| Crystal | Space group | Case | Theory | Remark | Result |
|---|---|---|---|---|---|
| In2SnBr6 | R3 | - | HSE06+D3 | - | formation energy -0.76 eV/atom |
| TaNb5C6 | C2/m | - | r2SCAN | - | density 8.84 g/cm³; energy above competing phases 9 meV/atom; cohesive energy 7.78 eV/atom; states at Fermi level 0.33 per eV per atom |
| lithium hafnate | Cmmm | - | r2SCAN | - | shear modulus 48 GPa; Young's modulus 128 GPa |
| Fe₃Ni₁₂Ge(001) slab | P4/mmm | - | r2SCAN | - | surface energy 2.08 J/m2 |
| UCoSn | P-62m | (11-21) surface | r2SCAN | on the UCo side of (11−21), N next to U, H to Co and U | barrier to splitting adsorbed NH3 in r2SCAN 0.69 eV; energy of NH3's fragments side by side in r2SCAN -1.48 eV; transition-state energy for splitting NH3 in r2SCAN -0.181 eV |
| Ni₄GeP | Pnma | - | r2SCAN | - | density 8.23 g/cm³; energy above competing phases 20 meV/atom; cohesive energy 4.69 eV/atom; states at Fermi level 0.40 per eV per atom |
| PrTeI | Pmmn | phosphorus interstitial | r2SCAN+rVV10, against HSE06's band edges | 4f levels left out | defect's donor level, below the conduction-band bottom 1.16 eV; defect's acceptor level, above the valence-band top 1.24 eV; defect's deepest level, from the nearer band edge 1.04 eV |
| MnFe₅₃ | R32 | - | r2SCAN | - | volume 12.3 Å³/atom |